First-principles data

Formula, Space group, Theory, Remark, Result
I41/amd TiO2(112) on P-3m1 SrMg2As2(0001), -, r2SCAN+rVV10, -, work of separation (WoS) 0.826 J/m²; shortest distance across the interface 1.97 Å; interface dipole potential step ΔV 1.08 eV
trigonal BiSc₄Te₃, "P-3m1, trigonal", r2SCAN+rVV10, -, crystallographic density D_x 6.26 g cm⁻³; energy relative to the most stable decomposition products 14 meV/atom; cohesive energy E_c 4.60 eV/atom; DOS at E_F 0.55 per eV per atom
I4/mcm Nb5Si3(110) on Pnma YAlO3(100), -, r2SCAN+rVV10, this method failed a lab check: work of separation, work of separation (WoS) 2.07 J/m²
Ba₄Ta₂O₉(10-12) covered by Cu₂HgSiS₄(110), -, r2SCAN+rVV10 with HSE06 band edges, -, valence band step from Ba₄Ta₂O₉ to Cu₂HgSiS₄ 1.93 eV; conduction band step from Ba₄Ta₂O₉ to Cu₂HgSiS₄ -2.03 eV
Pnnm FeP2(010) on C2/m Ga2O3(100), -, r2SCAN+rVV10 with HSE06 band edges, -, valence band step from Ga₂O₃ to FeP₂ 2.69 eV; conduction band step from Ga₂O₃ to FeP₂ 0.132 eV
"hexagonal CdS(0001)B with a Cr(111) overlayer, fit 2", -, r2SCAN+rVV10 with HSE06 band edges, this method failed a lab check: a barrier's change between two metals on one substrate, n-type barrier height 0.228 eV; p-type barrier height 1.96 eV
Ta in Cu at 800 K, -, DFT-r2SCAN, -, "ΔG_seg at grain boundaries -0.552 eV; E_seg,min -0.716 eV; excess volume per solute atom 7.86 Å3"
monolayer TiS3 on In(001), -, r2SCAN+rVV10 with HSE06 band edges, "this method failed a lab check: a barrier's change between two contacts, against spectra", n-type barrier height 0.192 eV; p-type barrier height 0.923 eV